Li2MnCoP2 (P-4m2), Zn substituting for Co, 1 in 8
functional: DFT-PBE
DOS within ~0.4 eV of EF: 0.475 states/eV per atom

HfSnSe2Te2 (Pm), neutral Se vacancy (next to 1 Hf and 2 Sn), 24-atom cell
functional: PBE+D3(BJ)
DOS within ~0.4 eV of EF: 0.311 states/eV per atom

RhRu3 (P-6m2, hexagonal), biaxially strained by -0.5% in the (0001) plane
functional: DFT (LDA)
DOS within ~0.4 eV of EF: 0.972 states/eV per atom

NbWAlC (P-6m2), neutral Nb-on-W antisite, 32-atom cell
functional: SCAN
DOS within ~0.4 eV of EF: 0.410 states/eV per atom

tin (P63/mmc, hexagonal), substitutional P (P_Sn) (site 1 of 2), P doping level: 3.12%
functional: DFT-r2SCAN
DOS within ~0.4 eV of EF: 0.126 states/eV per atom

CdZnPF (P-6m2)
functional: DFT-PBE
DOS within ~0.4 eV of EF: 0.069 states/eV per atom

Nb2TaSi6 (C222, orthorhombic)
functional: revTPSS
DOS within ~0.4 eV of EF: 0.313 states/eV per atom

Al5CuW2 (Cmmm, orthorhombic), Ni on the Cu site (Ni_Cu), doped at 1 in 4, biaxially strained by +1.6% in the (110) plane
functional: DFT-r2SCAN
DOS within ~0.4 eV of EF: 0.232 states/eV per atom